| compound | symmetry | experimental value | method | remark | formation energy [eV per atom] |
|---|---|---|---|---|---|
| intermetallic Pt3Sn4 | C2/m, No. 12 | - | SG4 | - | -0.5 |
| Tl4SbBi3 | P-43m, No. 215 | - | HSE06 | - | 0.1 |
| zinc indium telluride Zn3In2Te2 | R-3m, No. 166 | - | r2SCAN | - | 0.0 |
| TiNiIn5 | P4/mmm | - | AM05 | doubtful: it includes the strain energy of another functional's geometry | -0.1 |
| Mo2WS5Se | P3m1, No. 156 | - | vdW-DF2 | - | -0.8 |
| intermetallic Ni3Zn3Al | R-3m, No. 166 | - | PET-OMat-S (machine-learned potential) | - | -0.3 |
| HgCd2SSe2 | Cmc21, No. 36 | - | r²SCAN+D3(BJ) | doubtful: it includes the strain energy of another functional's geometry | -0.6 |
| Rh6Sm2BC | Fm-3m, No. 225 | - | r2SCAN | doubtful: the cell isn't fully relaxed | -0.5 |
| intermetallic Rb2AuBi | Cmcm, No. 63 | - | LDA | doubtful: it includes the strain energy of another functional's geometry | -0.4 |
| silver copper scandium sulfide AgCuSc2S4 | I-42m, No. 121 | - | PBEsol | - | -1.2 |
| Be2Cd4STe5 | P3m1, No. 156 | - | PBEsol | - | -0.3 |
| strontium magnesium oxide SrMg7O8 | P3m1, No. 156 | - | r2SCAN | - | -2.8 |
| Cu2MgSiS2Te2 | C2, No. 5 | - | WC | - | -0.5 |
| strontium zinc gallium nitride SrZnGaN | P4/nmm, No. 129 | - | HSE06 | doubtful: it includes the strain energy of another functional's geometry | -0.4 |
| strontium dioxide | Immm, No. 71 | SrO2 (I4/mmm): formation enthalpy = -641.42 kJ/mol (298 K) | PBEsol | - | -2.0 |
| barium palladium phosphide BaPdP | P-6m2, No. 187 | - | PBEsol | - | -1.0 |
| InSbSe2 | P4/mmm, No. 123 | - | r2SCAN | doubtful | -0.3 |
| intermetallic SrMgZn | P4/nmm, No. 129 | - | PBEsol | - | -0.2 |
| magnesium boronitride | P63/m, No. 176 | - | PBEsol | - | -0.9 |
| vanadium chromium boride VCrB | Ima2, No. 46 | - | PET-OMat-S (machine-learned potential) | - | -0.5 |
| rubidium gallium bromide Rb4GaBr5 | I4, No. 79 | - | HSE06 | - | -1.7 |
| strontium tin sulfide SrSnS2 | Cm, No. 8 | - | PET-OMAD-S (machine-learned potential) | - | -1.3 |
| intermetallic BaCuGaSn2 | I4mm, No. 107 | - | PET-OMat-S (machine-learned potential) | - | -0.4 |
| strontium gold nitride Sr2AuN | R-3m, No. 166 | - | LDA | - | -0.8 |